Q: What does vdW-DF-cx give for HfVO<sub>4</sub> [P-4m2, no. 115] (in the unit cell of HfSnO<sub>4</sub>)?
A: The net magnetization is 0.17 μB/atom.

Task: estimate the RPBE result for Na<sub>3</sub>LiZn<sub>2</sub>S<sub>4</sub> [Imm2, no. 44] (5 GPa) (remark: doubtful).
Answer: harmonic average of the effective mass of holes over crystal directions 1.215 m₀

Q: What does PBE+D3(BJ) give for MoCrS4 [P-6m2] (+1.2% biaxial strain in the (0001) plane)?
A: The volume is 16.8 Å³ per atom.

Q: What does LDA give for Al<sub>2</sub>SbPO<sub>8</sub> [P222, no. 16]?
A: The m<sub>e</sub>* is 0.69 m₀.

Task: estimate the PBE result for GaIn<sub>3</sub>N<sub>4</sub> [P3m1, no. 156] (in the unit cell of GaY<sub>3</sub>N<sub>4</sub>).
Answer: mean distance to the closest neighbouring atom 2.150 Å and average In-site bond length (4 nearest neighbors) 2.242 Å

Q: What does PBEsol give for Ni3Zn3GaSb [Amm2]?
A: The longest Ga–X distance (X = first-shell neighbor) is 2.884 Å.

Q: What does r2SCAN+rVV10 give for CdZnSSe [P3m1, no. 156]?
A: The m<sub>e</sub>* is 0.14 m₀.

Q: What does Tersoff (force field) give for Ge7Si [P3m1] (+2% biaxial strain in the (0001) plane)?
A: The lowest optical-branch frequency at the BZ center (negative for an imaginary mode) is 71.80 cm^-1.

Q: What does LDA give for silver bismuth sulphide [P3m1, no. 156]?
A: The calculated smallest direct gap is 1.409 eV.

Task: estimate the PET-OMat-S (machine-learned potential) result for tetragonal zirconium(IV) oxide.
Answer: c<sub>44</sub> 18.53 GPa, VRH Poisson's ratio 0.345, polycrystalline longitudinal sound velocity 6.465 km/s, transverse wave speed c<sub>T</sub> in a polycrystalline solid 3.145 km/s and Debye temperature Θ<sub>D</sub> from the average sound velocity 465.3 K
Measurements on it find a Poisson's ratio of 0.31 (298 K, partially stabilised with 3 mol% Y2O3). Measurements on ZrO2 (phase not stated) find a longitudinal speed of sound of 7020 m/s, or 7.02 km/s (ceramic, sample density 5.70 g/cm3) and a transverse speed of sound of 3660 m/s (ceramic, sample density 5.70 g/cm3).

Task: estimate the r2SCAN result for a freestanding sheet of SnPt<sub>2</sub>Se<sub>6</sub>.
Answer: mean distance to the closest neighbouring atom 2.533 Å, thickness excluding van der Waals radii 3.014 Å, length of lattice vector a 3.751 Å, b lattice parameter 19.39 Å and average Se-site bond length (3 nearest neighbors) 2.578 Å

Q: What does HSE06 give for Zr<sub>3</sub>SiO<sub>8</sub> [Amm2, no. 38] (in the unit cell of Zr<sub>3</sub>TiO<sub>8</sub>)?
A: The calculated energy band gap is 4.77 eV.